formula & symmetry & theory & formation energy [eV per atom] \\
\hline
Cu$_{2}$Si & Cmmm & r2SCAN & 0.04 \\